Calculated properties

Compound & Symmetry & Case & Functional & Remark & Energy of formation [eV per atom] & experiment \\
\hline
Ga$_{3}$B$_{2}$As$_{5}$ & #160 & - & PET-OMat-S (machine-learned potential) & - & -0.01 & - \\
NiCu$_{5}$ intermetallic & #166 & - & rev-vdW-DF2 & doubtful: it includes the strain energy of another functional's geometry & 0.42 & - \\
Cr$_{2}$CaSi$_{2}$O$_{8}$ & #165 & - & PBE+U & - & -2.78 & - \\
TeCrO6 & Amm2 & - & rev-vdW-DF2 & - & -1.19 & - \\
yttrium scandium aluminum oxide YScAl$_{2}$O$_{6}$ & #164 & - & DFT (LDA) & doubtful: it includes the strain energy of another functional's geometry & -3.60 & - \\
Cd2Zn2S3Se & P3m1 & - & r2SCAN+rVV10 & - & -0.86 & - \\
ScVCu2 & P4/mmm & - & SevenNet-l3i5 (machine-learned potential) & - & 0.00 & - \\
lithium tin nickel oxide Li$_{5}$Sn$_{2}$Ni$_{5}$O$_{12}$ & #5 & - & PBE+U & - & -1.77 & - \\
titanium aluminum carbide TiAlC$_{2}$ & #123 & - & DFT-PBEsol & - & -0.10 & - \\
GaAl3N4 & Cm & Cm order with 46% unlike pairs & SevenNet-0 (machine-learned potential) & - & -1.22 & - \\
ordered Hf$_{0.5}$Ti$_{0.5}$TaN$_{2}$ & #10 & - & DFT-PBEsol & - & -1.54 & - \\
AlRhCo$_{2}$ intermetallic & #166 & - & MACE-MPA-0 (machine-learned potential) & - & -0.07 & - \\
L12-ordered AgAu$_{3}$ & - & - & DFT (LDA) & - & -0.05 & - \\
indium aluminum selenide InAlSe$_{3}$ & #167 & - & DFT-PBE & - & -0.51 & - \\
silver cadmium manganese chloride Ag$_{2}$CdMnCl$_{6}$ & #146 & - & DFT-PBEsol & - & -0.81 & - \\
Mn$_{2}$Fe$_{3}$PtNi$_{4}$ intermetallic & #99 & - & DFT-PBE & - & -0.05 & - \\
bismuth selenide BiSe$_{3}$ & #123 & - & PET-OMAD-S (machine-learned potential) & - & 0.15 & - \\
lead yttrium tantalum sulfide Pb$_{2}$YTaS$_{6}$ & #12 & - & SevenNet-l3i5 (machine-learned potential) & - & -1.00 & - \\
indium gallium oxide InGaO$_{3}$ & #155 & - & DFT-PBEsol & - & -1.77 & - \\
molybdenum titanium sulfide MoTiS$_{4}$ & #164 & - & optB88-vdW & doubtful: it includes the strain energy of another functional's geometry & -1.24 & - \\
BN (boron nitride) & #187 & - & DFT (LDA) & doubtful: it includes the strain energy of another functional's geometry & -1.55 & BN (phase not stated): formation enthalpy -60.7 kcal/mol, or -1.32 eV/atom (powder, 298 K, combustion calorimetry) \\
ordered CaTe$_{0.75}$Se$_{0.25}$ & #221 & - & DFT-PBEsol & - & -1.71 & - \\
potassium aluminum zirconium oxide KAlZr$_{2}$O$_{6}$ & #38 & - & SCAN & - & -3.13 & - \\
LaAu$_{3}$InAl intermetallic & #10 & - & RPBE & - & -0.55 & - \\